Calculated properties

[DFT (r2SCAN)] zinc-blende indium phosphide, nearest-neighbor Si_In–Cd_In pair: lowest obtained energy ΔE_min at 5.91 Å defect spacing and charge 0, measured from the closest-pair configuration = 0.13 eV
[DFT (r2SCAN)] 4H-silicon carbide in P63mc, nearest-neighbor P_Si–Cl_C pair (remark: Cl_C–P_Si(+4) may not be converged): lowest obtained energy ΔE_min at 3.61 Å defect spacing and charge +4, measured from the closest-pair configuration = -0.70 eV, lowest obtained energy ΔE_min at 3.62 Å defect spacing and charge +4, measured from the closest-pair configuration = -0.73 eV
[DFT (r2SCAN)] zinc-blende gallium arsenide, nearest-neighbor Zn_Ga–In_Ga pair: lowest obtained energy ΔE_min at 5.67 Å defect spacing and charge -1, measured from the closest-pair configuration = -0.01 eV
[DFT (r2SCAN)] beta-silicon nitride, nearest-neighbor Ti_Si–Ge_Si pair: lowest obtained energy ΔE_min at 3.89 Å defect spacing and charge 0, measured from the closest-pair configuration = -0.06 eV
[DFT (r2SCAN)] monoclinic zirconia in P21/c, nearest-neighbor V_O–Sr_Zr pair: lowest obtained energy ΔE_min at 4.91 Å defect spacing and charge 0, measured from the closest-pair configuration = 1.22 eV, lowest obtained energy ΔE_min at 5.02 Å defect spacing and charge 0, measured from the closest-pair configuration = 1.18 eV
[DFT (r2SCAN)] α-gallium nitride, nearest-neighbor C_N–C_N pair: lowest obtained energy ΔE_min at 4.5 Å defect spacing and charge -2, measured from the closest-pair configuration = -0.19 eV
[DFT (r2SCAN)] wurtzite aluminum nitride, nearest-neighbor Ti_Al–Ge_Al pair: lowest obtained energy ΔE_min at 4.37 Å defect spacing and charge +2, measured from the closest-pair configuration = -0.20 eV
[DFT (r2SCAN)] zinc-blende SiGe in F-43m, As on Si's site next to Sn on Ge's site, an ordered alloy (remark: As_Si–Sn_Ge(+1) can rearrange into a lower defect): lowest obtained energy ΔE_min at 4.6 Å defect spacing and charge +1, measured from the closest-pair configuration = 0.15 eV